## NbV on a-HfO2
r2SCAN results
remark: a learned potential made the glass; this method failed a lab check: effective work function on HfO₂
effective metal work function: 3.69 eV

## Ti3AlN(111) deposited on Pd3Te2(021)
r2SCAN+rVV10 results
work of interfacial separation: 3.24 J/m²
shortest interatomic distance across the interface: 2.43 angstrom
work function of Ti3AlN minus that of Pd3Te2: -0.122 eV

## Sb2Te3(0001) deposited on cubic CdS(111)A
r2SCAN+rVV10 results
work of interfacial separation: 0.375 J/m²
shortest interatomic distance across the interface: 3.18 angstrom
interfacial dipole energy: -0.450 eV

## Li3P(10-10) covered by Au(111)
r2SCAN+rVV10 with HSE06 band edges results
remark: this method failed a lab check: a barrier's change between two metals on one substrate
Schottky barrier to the conduction band: 0.422 eV
Schottky barrier to the valence band: 0.863 eV

## Na(110) deposited on MgSiN2(010)
r2SCAN+rVV10 results
remark: this method failed a lab check: work of separation
work of interfacial separation: 0.697 J/m²

## junction between In0.4375Al0.5625As0.75P0.25 and In0.0625Ga0.9375As0.875P0.125, pseudomorphic on GaAs(110)
HSE06 with spin–orbit coupling results
ΔE_c (In0.0625Ga0.9375As0.875P0.125 relative to In0.4375Al0.5625As0.75P0.25): -0.0479 eV
ΔE_v (In0.4375Al0.5625As0.75P0.25 relative to In0.0625Ga0.9375As0.875P0.125): -0.199 eV
computed band gap of In0.4375Al0.5625As0.75P0.25: 1.57 eV
computed band gap of In0.0625Ga0.9375As0.875P0.125: 1.32 eV

## Hf(0001) deposited on BaHfN2(001)
r2SCAN+rVV10 results
shortest interatomic distance across the interface: 2.07 angstrom
interfacial dipole energy: 4.08 eV

## Pnma YCuS2(100) on Fd-3m C(111)
r2SCAN+rVV10 results
shortest interatomic distance across the interface: 1.85 angstrom